Simulation summary

Calculations on an iodine interstitial in Pd (Fm-3m) (in equilibrium with I2 at 1 bar, compound phases excluded) with RPBE on rescaled r²SCAN geometries (remark: not checked against measurements; run without spin, though r2SCAN would give the crystal moments; the small cell strains the interstitial, raising its energy) yield a log10 of the solubility in I atoms per host atom (100 °C) of -60.6, a log10 of the solubility in I atoms per host atom (400 °C) of -35.5 and a log10 of the solubility in I atoms per host atom (800 °C) of -23.7. Calculations on an iodine interstitial in RuSi (Pm-3m) (I_Si plus the kicked-out Si atom, p_HI = p_H2 = 1 bar, competing compounds not considered) with r²SCAN+rVV10 on rescaled r²SCAN geometries (remark: not checked against measurements; the small cell strains the interstitial, raising its energy) yield a log10 of the solubility in I atoms per host atom (100 °C) of -173.1, a log10 of the solubility in I atoms per host atom (400 °C) of -98.0 and a log10 of the solubility in I atoms per host atom (800 °C) of -63.0.